DFT results

DFT (r2SCAN) gives Pb5Zr4TiO15 [Cm] (remark: signs depend on the cell's orientation) a piezoelectric stress coefficient (e11) of 3.04 C/m², a piezoelectric stress coefficient (e12) of 1.57 C/m², a piezoelectric stress coefficient (e13) of -0.83 C/m², a piezoelectric stress coefficient (e15) of 0.49 C/m², a piezoelectric stress coefficient (e24) of -1.44 C/m² and a piezoelectric stress coefficient (e26) of 3.91 C/m².
r2SCAN+rVV10 and r2SCAN gives Bi4Te3S3 [R3m] (remark: signs depend on the cell's orientation) a piezoelectric stress coefficient (e15) of 0.29 C/m², a piezoelectric stress coefficient (e22) of 0.24 C/m², a piezoelectric stress coefficient (e31) of 0.15 C/m² and a piezoelectric stress coefficient (e33) of 0.34 C/m².
r2SCAN+rVV10 and r2SCAN predicts that ordered Ge0.5Si0.5As0.5P0.5 [#156] (remark: signs depend on the cell's orientation) has a piezoelectric stress coefficient (e15) of 0.03 C/m², a piezoelectric stress coefficient (e22) of 0.15 C/m², a piezoelectric stress coefficient (e31) of -0.05 C/m² and a piezoelectric stress coefficient (e33) of 0.03 C/m².
DFT (r2SCAN) gives Ga3PSe3 [#31] (remark: signs depend on the cell's orientation) a piezoelectric stress coefficient (e15) of 0.24 C/m², a piezoelectric stress coefficient (e24) of 0.18 C/m², a piezoelectric stress coefficient (e31) of 0.14 C/m², a piezoelectric stress coefficient (e32) of 0.07 C/m² and a piezoelectric stress coefficient (e33) of 0.03 C/m².
r2SCAN and HSE06 gives BiSr4O7 [#4] (remark: signs depend on the cell's orientation) a piezoelectric stress coefficient (e34) of -0.04 C/m² and a piezoelectric stress coefficient (e36) of -0.08 C/m².
DFT (r2SCAN) gives BeGeAs2 [#122] (remark: signs depend on the cell's orientation) a piezoelectric stress coefficient (e14) of -0.14 C/m² and a piezoelectric stress coefficient (e36) of -0.15 C/m².
DFT (r2SCAN) predicts that γ-eucryptite (LiAlSiO4) [Pc] (remark: signs depend on the cell's orientation) has a piezoelectric stress coefficient (e11) of -0.12 C/m², a piezoelectric stress coefficient (e12) of 0.08 C/m², a piezoelectric stress coefficient (e13) of 0.06 C/m², a piezoelectric stress coefficient (e15) of -0.07 C/m², a piezoelectric stress coefficient (e24) of -0.11 C/m² and a piezoelectric stress coefficient (e26) of 0.16 C/m².
r2SCAN+rVV10 and r2SCAN gives BaAg2SiTeSe3 [P1] (remark: signs depend on the cell's orientation) a piezoelectric stress coefficient (e31) of -0.18 C/m², a piezoelectric stress coefficient (e32) of 0.00 C/m², a piezoelectric stress coefficient (e33) of -0.01 C/m², a piezoelectric stress coefficient (e34) of 0.00 C/m², a piezoelectric stress coefficient (e35) of -0.03 C/m² and a piezoelectric stress coefficient (e36) of -0.15 C/m².
DFT (r2SCAN) gives huntite-type NdAl3B4O12 (remark: signs depend on the cell's orientation) a piezoelectric stress coefficient (e11) of -0.96 C/m² and a piezoelectric stress coefficient (e14) of 0.35 C/m².
DFT (r2SCAN) gives ordered Sr0.5Ca0.5TiO3 [#26] (remark: signs depend on the cell's orientation) a piezoelectric stress coefficient (e15) of 6.35 C/m², a piezoelectric stress coefficient (e24) of 5.95 C/m², a piezoelectric stress coefficient (e31) of 0.83 C/m², a piezoelectric stress coefficient (e32) of 4.07 C/m² and a piezoelectric stress coefficient (e33) of 6.11 C/m².
DFT (r2SCAN) predicts that PtF4 [Fdd2] (remark: signs depend on the cell's orientation) has a piezoelectric stress coefficient (e15) of -0.09 C/m², a piezoelectric stress coefficient (e24) of -0.08 C/m², a piezoelectric stress coefficient (e31) of -0.36 C/m², a piezoelectric stress coefficient (e32) of -0.37 C/m² and a piezoelectric stress coefficient (e33) of -0.30 C/m².
DFT (r2SCAN) predicts that ordered Hg0.5Zn0.5S [#122] (remark: signs depend on the cell's orientation) has a piezoelectric stress coefficient (e14) of 0.39 C/m² and a piezoelectric stress coefficient (e36) of 0.46 C/m².
DFT (r2SCAN) gives NbLi7O6 [#146] (remark: signs depend on the cell's orientation) a piezoelectric stress coefficient (e11) of 0.33 C/m², a piezoelectric stress coefficient (e14) of 0.07 C/m², a piezoelectric stress coefficient (e15) of -0.28 C/m², a piezoelectric stress coefficient (e22) of -0.45 C/m², a piezoelectric stress coefficient (e31) of -0.05 C/m² and a piezoelectric stress coefficient (e33) of -0.01 C/m².
r2SCAN+U and HSE06 gives RuCoBaO6 [#149] (remark: signs depend on the cell's orientation) a piezoelectric stress coefficient (e14) of -0.09 C/m² and a piezoelectric stress coefficient (e22) of -0.26 C/m².
DFT (r2SCAN) predicts that SnBaTeO6 [#149] (remark: signs depend on the cell's orientation) has a piezoelectric stress coefficient (e14) of -0.01 C/m² and a piezoelectric stress coefficient (e22) of 0.18 C/m².
DFT (r2SCAN) gives Ca4SbPO [#107] (remark: signs depend on the cell's orientation) a piezoelectric stress coefficient (e15) of -0.05 C/m², a piezoelectric stress coefficient (e31) of -0.04 C/m² and a piezoelectric stress coefficient (e33) of 0.71 C/m².
DFT (r2SCAN) predicts that BiGeSbO6 [#149] (remark: signs depend on the cell's orientation) has a piezoelectric stress coefficient (e14) of 0.06 C/m² and a piezoelectric stress coefficient (e22) of -0.28 C/m².
DFT (r2SCAN) gives Pb2NbO8Se2Cl [#4] (remark: signs depend on the cell's orientation) a piezoelectric stress coefficient (e14) of 0.20 C/m², a piezoelectric stress coefficient (e16) of 0.18 C/m², a piezoelectric stress coefficient (e21) of 0.25 C/m², a piezoelectric stress coefficient (e22) of 1.03 C/m², a piezoelectric stress coefficient (e23) of 0.45 C/m² and a piezoelectric stress coefficient (e25) of 0.15 C/m².
DFT (r2SCAN) predicts that GaY3O6 [#36] (remark: signs depend on the cell's orientation) has a piezoelectric stress coefficient (e15) of 0.30 C/m², a piezoelectric stress coefficient (e24) of 0.20 C/m², a piezoelectric stress coefficient (e31) of -0.06 C/m², a piezoelectric stress coefficient (e32) of -0.23 C/m² and a piezoelectric stress coefficient (e33) of 0.21 C/m².
DFT (r2SCAN) predicts that Bi6TiO16P2 [#5] (remark: signs depend on the cell's orientation) has a piezoelectric stress coefficient (e14) of 0.20 C/m², a piezoelectric stress coefficient (e16) of -0.01 C/m², a piezoelectric stress coefficient (e21) of -1.14 C/m², a piezoelectric stress coefficient (e22) of -2.97 C/m², a piezoelectric stress coefficient (e23) of -1.33 C/m² and a piezoelectric stress coefficient (e25) of -0.46 C/m².
r2SCAN and HSE06 gives RuBi2CaO6 [#5] (remark: signs depend on the cell's orientation) a piezoelectric stress coefficient (e34) of 2.33 C/m² and a piezoelectric stress coefficient (e36) of 1.48 C/m².
DFT (r2SCAN) predicts that ordered CuBSe1.5S0.5 [#5] (remark: signs depend on the cell's orientation) has a piezoelectric stress coefficient (e14) of -0.20 C/m², a piezoelectric stress coefficient (e16) of 0.11 C/m², a piezoelectric stress coefficient (e21) of 0.04 C/m², a piezoelectric stress coefficient (e22) of 0.05 C/m², a piezoelectric stress coefficient (e23) of 0.05 C/m² and a piezoelectric stress coefficient (e25) of -0.05 C/m².
DFT (r2SCAN) predicts that Ca2Si5N8 [Cc] (remark: signs depend on the cell's orientation) has a piezoelectric stress coefficient (e31) of -0.07 C/m², a piezoelectric stress coefficient (e32) of -0.17 C/m², a piezoelectric stress coefficient (e33) of -0.27 C/m² and a piezoelectric stress coefficient (e35) of -0.06 C/m².
r2SCAN+U and HSE06 predicts that ZrCeF7 [#4] (remark: signs depend on the cell's orientation) has a piezoelectric stress coefficient (e34) of -0.01 C/m² and a piezoelectric stress coefficient (e36) of 0.07 C/m².